Simulation summary

Ba4GeO(100) (space group Cmcm)
functional: PET-MAD
non-dissociative NH3 adsorption energy for structures optimised and evaluated with a machine-learning interatomic potential: -0.57 eV